| Compound | Space group | Theory | Formation energy [eV per atom] | experiment |
|---|---|---|---|---|
| CrGe2 | I4/mmm | RPA@r²SCAN | 0.06 | - |
| TiRuRhAl | P4mm | PBEsol | -0.90 | - |
| NiAlCu2 | I-4m2 | vdW-DF | -0.25 | - |
| chalcopyrite CuInTe2 | - | r²SCAN | -0.37 | formation enthalpy -107.1 kJ/mol |
| SnBi4O7 | P-3m1 | r²SCAN+rVV10 | -1.01 | - |
| YTaN2 | P6_3/mmc | r²SCAN+SOC | -1.64 | - |
| Zn2Sn2AsSb3 | C2 | LDA | -0.04 | - |
| NaK2P | Fm-3m | LDA | -0.17 | - |
| CuAuSn | P4/nmm | PBEsol | 0.01 | - |
| VAs4 | C2/c | PET-OMat-S (machine-learned potential) | -0.09 | - |
| Ti3Ru3IrRh2Al3 | Imm2 | PET-OMat-S (machine-learned potential) | -0.95 | - |
| NbSe | P6_3/mmc | RPA@r²SCAN | -0.73 | - |
| ZrCuAl5 | P4/mmm | HSE06 | -0.30 | - |
| InGa5P6 | P-4m2 | PBEsol | -0.36 | - |
| LaAgO2 | P63/mmc | PBEsol | -2.20 | - |
| SnSi4C5 | Imm2 | PBEsol | -0.02 | - |